First-principles data

Ir1 K1 Te2 in #166 was studied in r2SCAN+rVV10, where its formation energy per atom equals -0.62 eV per atom.
TlHS in I4/m was studied in HSE, where its calculated E$_{g}$ equals 1.43 eV.